Simulation summary

* monoclinic zirconium(IV) oxide, Mo replacing Zr, charge +2, atom: Zr with 7 O at 2.04 to 2.24 Å, 4.0 Å from the defect: r²SCAN ΔSCF (remark: such values missed their lab check, which had only other elements) core-level Zr 3d binding-energy shift (relative to the perfect crystal) 0.51 eV, initial-state part of the Zr 3d shift (relative to the perfect crystal) 0.53 eV, final-state (screening) part of the Zr 3d shift (relative to the perfect crystal) -0.02 eV